First-principles data

crystal, system, method, ⁶⁹Ga quadrupolar coupling constant C_Q [MHz], local spin population from Voronoi analysis [electrons]
hexagonal GaN, "manganese–magnesium defect pair (Mn_{Ga}–Mg_{Ga}), charge 0, spin 3/2, about Cs symmetry, nucleus: Ga with 4 N at 1.94 to 1.95 Å, 3.22 Å from the atom with the most spin, mean of 2 alike", r²SCAN on HSE06 geometries, 4.96, 0.014